According to r2SCAN+rVV10, C12H14ClN5O2S [P-1] has an electron effective mass at 27° from [110] of 1.9 m_0, an electron effective mass at 8° from [10−1] of 3.6 m_0 and an electron effective mass at 22° from [1−11] of 8.9 m_0.

At the r2SCAN+rVV10 level, PuTeCl [P21/m] shows a me* at 8° from a of 17 m_0, an electron effective mass along b of 26 m_0 and a me* (8° from c*) of 48 m_0.